Simulation summary

According to DFT (PBEsol), CaCuBi (space group Pnma) has a volume of 23.0 Å³/atom.

According to r2SCAN meta-GGA, a neutral Al-on-Zn antisite (next to 2 Al and 10 Zn) in Zn₇Al (space group Fm3̄m) (supercell size: 32 atoms) has a mean outward shift of the defect site's first shell of neighbours of 0.008 Å and a largest shift of a host atom of 0.023 Å.

According to r2SCAN+rVV10, a neutral Pt vacancy defect (site 1 of 2) in TiSnPt₂S₈ (space group P3m1) (supercell size: 36 atoms) has a mean outward shift of the defect site's first shell of neighbours of 0.040 Å and a largest shift of a host atom of 0.287 Å.

At the M06-SX level, La₂Zn₄Al₃Si (space group P4̄m2) shows a density of states within about 0.4 eV of the Fermi level of 0.208 states/eV per atom.

At the r2SCAN+D3(BJ) level, SnPtSSe₃ (space group P3m1) shows a lattice constant a of 3.723 Å and a lattice constant c of 11.45 Å.

At the r2SCAN+SOC level, the (010) face of Pu (space group Fddd) (slab thickness = 9.7 Å) shows a work function of 3.15 eV.

At the DFT (PBEsol) level, YSc₅Ga₂O₂ (space group Amm2) shows a longitudinal speed of sound in a polycrystal of 6.322 km/s, a transverse speed of sound in a polycrystal of 3.765 km/s and an elastic Debye temperature of 484.1 K.

At the r2SCAN meta-GGA level, CaPb₂SnTe₄ (space group P2/m) shows a lattice constant a of 7.924 Å, a lattice constant b of 4.568 Å and a lattice constant c of 7.927 Å.